Computed values

Task: estimate the DFT-r2SCAN result for Dy4Cu3Sb8 (I-42m, No. 121).
Answer: volume 23.8 Å³/atom

Task: estimate the DFT-r2SCAN result for Tl3GeTe3 (P-1, No. 2).
Answer: shear modulus 6 GPa and Young's modulus 16 GPa

Q: What does RPBE give for the (100) surface of padmaite (BiPdSe)?
A: The surface energy is 0.29 J/m2.

Task: estimate the DFT-r2SCAN result for the (10-10) surface of FeCo6Ga5 (P-3m1).
Answer: surface energy 2.04 J/m2

Task: estimate the DFT-r2SCAN result for Ag3AuS2 (R-3m, No. 166).
Answer: electronic permittivity by r2SCAN 5.78

Q: What does r2SCAN+rVV10 give for Hg7Cd24PdTe32 (Cmm2, No. 35) (remark: the magnetic order is undecided)?
A: The largest atomic moment is 0.67 μB, the magnetisation is 0.01 T and the lead of parallel spins over the best other order is 0.0 meV per magnetic atom.

Task: estimate the DFT-HSE06 result for double perovskite Ba2CaTeO6.
Answer: calculated least direct gap 5.22 eV and calculated band gap with spin-orbit coupling 5.22 eV

Task: estimate the DFT-r2SCAN result for PtAg5 (P-3m1, No. 164).
Answer: volume 16.8 Å³/atom

Q: What does the study of a defect (r2SCAN, against HSE06's band edges) give for the Cr_Ge defect in ZnBeGe2N4 (I-4, No. 82)?
A: The defect's formation energy in mid-gap, under the growth that favours it is 0.95 eV.

Task: estimate the r2SCAN+rVV10 result for the (001) surface of Li2GeF6 (P42/mnm, No. 136) (remark: about 1.9 eV more on a face of like energy).
Answer: semilocal electron affinity 1.49 eV and semilocal ionisation energy 8.75 eV

Task: estimate the DFT-r2SCAN result for the (101) surface of ordered ZnGeAs0.5P1.5 (C2, No. 5).
Answer: surface energy 0.88 J/m2

Q: What does DFT-r2SCAN give for ScCoSi (Pnma, No. 62)?
A: The largest atomic moment is 0.59 μB, the magnetisation is 0.00 T, the size of the spin polarisation at Fermi level is 0.00 % and the lead of parallel spins over the best other order is -6 meV per magnetic atom.